Compound, Space group, Case, Theory, Remark, Result
MnCoPd6 intermetallic, P4/mmm, "neutral Co vacancy defect (VCo), 32-site supercell", DFT-r2SCAN, -, average DOS within approximately ±0.4 eV of the Fermi level 0.812 states/eV per atom; spin polarization near E_F -32.16 %; total spin moment per cell 30.75 Bohr magnetons; largest local spin magnetic moment μ_spin 4.247 Bohr magnetons
L12 TaCo3, Pm-3m, -, v2-sregTM, -, average DOS within approximately ±0.4 eV of the Fermi level 0.845 states/eV per atom
Sc6SbAs3S2, P-1, "Y dopant on a Sc site (YSc) (next to 3 As, 2 S and 1 Sb), 1 in every 18 substituted", DFT-r2SCAN, -, ΔE_sub -0.3 eV
barium tin zinc antimonide (BaSnZnSb2), Cc, "neutral Sn-on-Zn antisite defect (SnZn), 30-atom cell, μ_i = μ_i(pure element)", DFT-r2SCAN, -, formation energy E_f 1.0 eV
1T-NbTe2, -, "Ti dopant on a Nb site (TiNb), 1 in every 9 substituted", OFR2, doubtful: it includes the strain energy of another functional's geometry, ΔE_sub -0.9 eV
Sc4InGeC2, P-6m2, "neutral Ge-on-C antisite defect (GeC), 32-site supercell", r²SCAN+SOC, -, average DOS within approximately ±0.4 eV of the Fermi level 0.421 states/eV per atom
ilmenite-type CuVO3, R-3, -, DFT-r2SCAN, doubtful, hole effective mass (harmonic mean over directions) 2.832 mₑ
Ti2MoC2Si, P-6m2, "neutral Ti vacancy (3-fold site), 48-atom cell", DFT-HSE06, -, average DOS within approximately ±0.4 eV of the Fermi level 0.302 states/eV per atom
Hf2Ir2Co2InAl, P-4m2, "Zn substituting for Co, 1 in 8", DFT-PBEsol, doubtful, average DOS within approximately ±0.4 eV of the Fermi level 0.458 states/eV per atom; spin polarization near E_F 11.98 %; total spin moment per cell 6.191 Bohr magnetons; largest local spin magnetic moment μ_spin 1.058 Bohr magnetons
Fe2HfSi2, Pbcm, -, vdW-DF-C09, -, average DOS within approximately ±0.4 eV of the Fermi level 0.645 states/eV per atom; spin polarization near E_F -9.11 %; largest local spin magnetic moment μ_spin 0.971 Bohr magnetons
Ca3SeC3, P-6m2, "(11-20)-oriented surface, film thickness 4.0 Å", sX-LDA, -, calculated band-gap energy 1.0 eV
Cu3SbSe4, I-42m, "Mn dopant on a Sb site (MnSb), 1 in every 4 substituted", DFT-r2SCAN, -, average DOS within approximately ±0.4 eV of the Fermi level 0.435 states/eV per atom; spin polarization near E_F 9.90 %; total spin moment per cell 3.291 Bohr magnetons; largest local spin magnetic moment μ_spin 4.067 Bohr magnetons
Ru2Al3 intermetallic, I4/mmm, "Co dopant on a Ru site (CoRu), 1 in every 10 substituted", DFT-r2SCAN, -, average DOS within approximately ±0.4 eV of the Fermi level 0.255 states/eV per atom
lanthanum yttrium scandium oxide (LaY2Sc3O9), Cm, -, DFT (LDA), doubtful, hole effective mass (harmonic mean over directions) 4.842 mₑ
BaCaAg2TeSF2, Imm2, -, SevenNet-l3i5 (machine-learned potential), -, formation energy -2.0 eV/atom
TiSnS4, P3m1, "neutral Sn vacancy (site 1 of 2), 36-atom cell, from the pure elements", rev-vdW-DF2, doubtful, formation energy E_f 5.4 eV
Ti3MnCr4 intermetallic, Im-3m, -, DFT-PBEsol, -, mass per unit volume 6.726 g cm⁻³; mean NN distance 2.535 Å; a 5.855 Å; average distance between Cr and its 8 nearest neighbours 2.535 Å; average distance between Mn and its 8 nearest neighbours 2.535 Å
manganese cadmium germanide (Mn3CdGe2), P6/mmm, -, DFT-PBEsol, -, magnetic moment per atom 1.1 μB/atom
lanthanum titanium antimonide (La3TiSb5), P63/mcm, "As dopant on a Sb site (AsSb) (8-fold site), 1 in every 20 substituted", DFT-PBEsol, -, average DOS within approximately ±0.4 eV of the Fermi level 0.390 states/eV per atom
NbRh5In4 intermetallic, P4/mmm, "(110)-oriented surface, film thickness 8.6 Å", DFT-r2SCAN, -, vacuum work function 4.5 eV
ScTiNi intermetallic, Pnma, "(001)-oriented surface, film thickness 11.0 Å", DFT-HSE06, -, vacuum work function 2.8 eV
Mg4Bi3, I-43d, "neutral Bi interstitial, 28-atom cell", DFT-PBEsol, -, average DOS within approximately ±0.4 eV of the Fermi level 0.361 states/eV per atom
AgBi2Se3Cl, P21/m, "(010) surface, 4.1 Å film", DFT-PBEsol, -, surface energy per unit area 0.3 J m-2
potassium aluminum titanium oxide (KAlTi2O6), C2/c, "(100)-oriented surface, film thickness 8.4 Å", DFT-HSE06, -, electron affinity 3.2 eV
cesium lithium cadmium telluride (CsLiCdTe2), I-4m2, "(100)-oriented surface, film thickness 4.6 Å", DFT-HSE06, -, ionization potential (IP) 5.1 eV
Au12CuIn3 intermetallic, Amm2, "neutral Au vacancy defect (VAu) (site 5 of 7), 32-atom cell, μ_i = μ_i(pure element)", TM, doubtful: it includes the strain energy of another functional's geometry, formation energy E_f 0.7 eV
FeCo4Pd3Pt2 intermetallic, Pmmm, -, DFT-PBEsol, -, magnetic moment per atom 1.2 μB/atom
uranium vanadium oxide (UV2O6), P-31m, "(11-20)-oriented surface, film thickness 4.9 Å", DFT-PBEsol, doubtful, average DOS within approximately ±0.2 eV of the Fermi level 0.538 states/eV per atom; spin polarization near E_F 34.25 %
Ba2Pd4As3Bi, C222, "Ag dopant on a Pd site (AgPd) (site 2 of 3), 1 in every 12 substituted", r²SCAN+SOC, doubtful: it includes the strain energy of another functional's geometry, ΔE_sub 0.5 eV
Ba2PtCu intermetallic, R3m, "Rb dopant on a Ba site (RbBa) (site 1 of 2), 1 in every 14 substituted", DFT-r2SCAN, -, ΔE_sub 1.0 eV
Y5CuGa4 intermetallic, P4/mmm, "(110)-oriented surface, film thickness 9.8 Å", DFT-r2SCAN, -, average DOS within approximately ±0.2 eV of the Fermi level 0.593 states/eV per atom
FeCoPt2 intermetallic, Cm, "(010)-oriented surface, film thickness 6.7 Å", vdW-DF-cx, doubtful: it includes the strain energy of another functional's geometry, surface energy per unit area 2.7 J m-2